Computed values

DFT-r2SCAN predicts that interstitial F in a non-crystalline In-Ga-Zn mixed oxide (In:Ga:Zn = 2:2:1 by moles of metal) (-1 charge state, F as fluoride coordinated to two Ga atoms at 1.96 and 2.15 Å) (remark: a learned potential made the glass) has a highest harmonic frequency from a partial Hessian of the defect atoms only of 384 cm⁻¹ and an AIM charge q(F) of that atom of -0.81 e.
DFT-r2SCAN gives interstitial O in a non-crystalline In-Ga-Zn mixed oxide (In:Ga:Zn = 10:1:1 by moles of metal) (charge -2, as an oxide ion, with O bonded to In at 2.09 Å, In at 2.14 Å, In at 2.20 Å) (remark: a learned potential made the glass) a highest harmonic frequency from a partial Hessian of the defect atoms only of 558 cm⁻¹ and an AIM charge q(O) of that atom of -1.27 e.